Simulation summary

Crystal; Symmetry; Case; Functional; Remark; Result
Nb; Im-3m; free-standing 1.17 nm thick (110) film, 5 atomic layers, with 6.4 N atoms/nm² adsorbed in an ordered layer on the top face; RPBE on rescaled r²SCAN geometries; functionals differ widely on its moments; density of states at the Fermi energy per conductor atom 1.32 states/(eV atom)
amorphous In-Zn-O with In:Zn = 1:2; -; O atom (bonded to 4 Zn at 1.95 to 2.06 Å), sample 4, generated by quenching, no defect introduced; DFT (r2SCAN); "such values missed their lab check; a learned potential made the glass"; "¹⁷O quadrupolar coupling constant C_Q 2.09 MHz; quadrupolar asymmetry parameter ηQ 0.55"
an O vacancy with added 2 H near the interface of SiO2 on the polar faces of 4H-SiC; -; 0.7 Å into the amorphous SiO2 from interface 2, the C face, (000-1), of 4H-SiC against SiO2; DFT (r2SCAN); "one site in one model; not checked against measurements"; "energy required to remove 2 H as free atoms, with the charge staying at 0 6.65 eV; binding energy (positive if bound) relative to 2 free H atoms (Fermi level at the VBM of 4H-SiC) 6.65 eV; binding energy (positive if bound) relative to 2 free H atoms (Fermi level at mid-gap of 4H-SiC) 6.65 eV; binding energy (positive if bound) relative to 2 free H atoms (Fermi level at the CBM of 4H-SiC) 6.65 eV"
a bilayer of WSiGeN4 (N-Si-N-W-N-Ge-N from the bottom) on MoSi2N4 midway between AbBcBbA BaAcAaB and AbBcBbA CbBaBbC stacking; -; sites lettered from the bottom, anions in capitals, strained to a common lattice; HSE06-D3(BJ) on r²SCAN+rVV10 geometries; not checked against measurements; ΔV (top vacuum − bottom vacuum) -563.2 mV
[V(NH3)(OH)(H2O)4]²⁺ in aqueous solution; -; oct., spin mult. 3; ωB97M-V/SMD//B3LYP-D4 with 12 explicit outer waters; -; total intrinsic atomic orbital (IAO) charge on the outer waters 0.54 e
a-InGaZnO4 (cooling rate 270 K/ps); -; "O atom (bonded to 2 In and 1 Ga; 2.99 Å from the defect) at an O vacancy (charge +2; the missing O was bonded to 1 In and 2 Ga; nearest metals Ga at 2.0 Å, In at 2.1 Å, In at 2.8 Å, Ga at 3.0 Å and Ga at 3.1 Å)"; DFT (r2SCAN); "not checked against measurements; a learned potential made the glass; without the cell's charged background, about 0.2 eV higher per unit of positive charge; with the core hole its sign may differ"; "ΔEB(O 1s, initial state) with respect to the pristine-film O average 0.09 eV; ΔEB(O 1s, initial state) with respect to the same site in the defect-free cell 0.12 eV"
bare bixbyite In2O3(111); -; band of the symmetric Mo-O stretch of O bonded to In and Mo (one mode per cell) at the reacting site after the step MoO2Cl2 → MoO2Cl* + Cl*, 1.8 nm² cell; r²SCAN+rVV10; "other bonds also changed, which the equation doesn't show; noisy force constants; the product may have lower forms"; longitudinal Cartesian force constant between the bonded atoms 38.9 eV/Å²
gaseous BCl2(NC4H8); -; name: dichloro(pyrrolidino)borane; ωB97X-D3(BJ); -; "stockholder (Hirshfeld) charge on B 0.15 e; net charge on each Cl atom from Hirshfeld population analysis -0.10 e; Hirshfeld charge on the pyrrolidino ligand 0.05 e"
one C atom on free-standing graphene with a divacancy rebuilt as three pentagons and three heptagons; -; as landed; r²SCAN+rVV10; -; "highest harmonic vibrational frequency of the guest (sheet fixed) 1321 cm^-1; guest harmonic frequency ω (mode 2 in descending order, sheet held rigid) 813 cm^-1; harmonic wavenumber ν̃ of the 3rd highest guest mode (rigid sheet) 437 cm^-1"
amorphous Ga-Zn-O with Ga:Zn = 2:1; -; "O atom (bonded to 1 Ga and 2 Zn; 2.91 Å from the defect) at an O vacancy (charge 0; the missing O was bonded to 2 Ga and 1 Zn; nearest metals Ga at 1.6 Å, Zn at 1.8 Å, Ga at 2.3 Å, Ga at 2.5 Å and Zn at 3.4 Å)"; LAK on r²SCAN geometries; "such values missed their lab check; a learned potential made the glass; the sign means little, as η is near 1"; ¹⁷O quadrupolar coupling constant C_Q -3.95 MHz
amorphous In-Ga-O with In:Ga = 1:1; -; Ga atom (bonded to 4 O at 1.82 to 1.91 Å) (the 2nd highest in coupling of 3 such), sample 6, generated by quenching, no defect introduced; DFT (r2SCAN); "such values missed their lab check; a learned potential made the glass"; "C_Q (e²qQ/h) of ⁷¹Ga 12.4 MHz; quadrupolar asymmetry parameter ηQ 0.77"
added fluorine atom in amorphous Ta4N; -; ensemble average over cells, no zero-point contribution; DFT (r2SCAN); "not checked against measurements; a most stable site has a host atom moved to another place, and a lower one may have been missed; for H in metallic glasses such barriers are mostly above the measured ones; a learned potential made the glass"; activation energy for diffusion 2.16 eV
amorphous multicomponent oxide with In, Ga and Zn cations in a mole ratio of 1:3:2; -; "O atom (bonded to 1 In and 2 Zn; 3.91 Å from the defect) at an O vacancy with one H 3.6 Å away (charge -1; as H on metal; the missing O was bonded to 1 Ga and 3 Zn; the metals nearest to the vacant site are Zn at 1.2 Å, Ga at 1.6 Å, Zn at 2.4 Å, Ga at 3.0 Å and Ga at 3.5 Å)"; DFT (r2SCAN); "not checked against measurements; a learned potential made the glass; metals trap two of the electrons, and in HSE06 such forms are almost never as stable as charge +1; without the cell's charged background, about 0.2 eV higher per unit of positive charge; with the core hole its sign may differ"; "ΔEB(O 1s, initial state) with respect to the pristine-film O average -0.24 eV; ΔEB(O 1s, initial state) with respect to the same site in the defect-free cell 0.15 eV"
amorphous multicomponent oxide with In, Ga and Zn cations in a mole ratio of 1:1:2; -; "In atom (neighbours O at 2.11, 2.12, 2.16 and 2.21 Å; H at 1.92 Å; nearest metal Zn at 2.99 Å; 1.92 Å from the defect) at an O vacancy holding one H (charge 0; as H on metal; the missing O was bonded to 1 In, 1 Ga and 1 Zn; nearest metals In at 2.0 Å, Zn at 2.2 Å, Ga at 2.4 Å, Zn at 3.1 Å and Zn at 3.2 Å)"; HSE06 on r²SCAN geometries; "a learned potential made the glass; it may ionize in a larger cell; this form is never the stable one in HSE06"; "site-projected s spin magnetisation (PAW sphere) 0.061 electrons; spin-up minus spin-down p occupancy of the atom's PAW sphere 0.032 electrons; l = 2 spin population in the atom's PAW augmentation sphere 0.006 electrons"
wurtzite GaN; P63mc; Ca on Ga's site next to P on N's site, net spin 1 μB at charge 0 and 0 μB at charge -1; hybrid DFT (HSE06); "the pair isn't bound at some charges; such energies were too low in their lab check"; "vertical photoluminescence energy for electron capture at charge 0 1.54 eV; vertical optical transition energy for electron ionization at q = -1 2.63 eV; vertical optical emission energy, defect to valence band, charge -1 before capture 0.59 eV; vertical excitation energy from the VBM to the defect level, initial charge state 0 1.67 eV"
Ga vacancy near the interface between Al2O3 and Ga-terminated GaAs(001); -; interface 1, upper (001) surface of GaAs, cation-terminated, adjoining Al2O3: site 0.1 Å within GaAs, bonded to 2 As + 3 O; hybrid DFT (HSE06); "one site in one model; includes a wider rearrangement of the stack; not converged with the cell's size; this method missed its lab check"; "Hubbard U of the defect level, U_eff, with q = -1 as the middle charge state 0.85 eV; Hubbard U of the defect level, U_eff, with q = -2 as the middle charge state -0.31 eV"